First-principles data

NbSSe, ultrathin sheet, in the MoSSe lattice by rSCAN -> density of electronic states g(E) within roughly 0.2 eV on either side of the Fermi level 0.863 states/eV per atom